Calculated properties

Compound	Case	Theory	Remark	Minimum adsorbate–substrate bond length d(F–Ga) [Å]	Maximum bond length r_max(F–Ga_surf) [Å]	z − z(top heavy atom of the adsorbate-free surface) [Å]
bare β-Ga2O3(010)	F atom (bonded to 2 Ga of the surface) of reacted SiF4 (split into F3Si (on Ga and O) and F (on Ga)), coverage 0.73 per nm²	r2SCAN+rVV10	the surface is metastable, as it has a lower form; other products may be lower	1.88	1.94	1.0